hybrid DFT (HSE06) gives monoclinic BaAs [C2/m] a calculated E_gap of 0.44 eV.

DFT (r2SCAN) predicts that hexagonal La3RhIr2Sn3 [P-62m] has a calculated E_gap of 0.00 eV.